Formula & Functional & Remark & Result \\
\hline
amorphous B₃₀C₆₀H₁₀ (1.807 g/cc) & r2SCAN+rVV10 & a learned potential made the glass & glass-limit thermal conductivity at 300 K from Cahill's formula 1.7 W/m-K; high-temperature limit of the Cahill-Pohl minimum thermal conductivity 2.7 W/m-K; longitudinal sound velocity 10.1 km s⁻¹; shear wave velocity 5.77 km s⁻¹ \\
amorphous 73.7GeO₂-17Nb₂O₅-9.4TiO₂ (mol%) & r2SCAN+rVV10 & a learned potential made the glass & mass density 3.802 g/cm^3; modulus of elasticity 51.457 GPa; mean cation coordination number 4.539; average bond distance 1.822 Å; formation energy -2.182 eV atom⁻¹ \\
amorphous Si74B26 oxide & r2SCAN+rVV10 & a learned potential made the glass; the cells have voids & mean Born effective charge of boron 2.26 e; mean Born effective charge of oxygen -1.58 e; mean Born effective charge of silicon 3.21 e \\
amorphous Si₀.₇₄Y₀.₂₆O₀.₆₀₉N₀.₈₄₁ & r2SCAN+rVV10 & a learned potential made the glass & mass density 3.53 g/cm^3 \\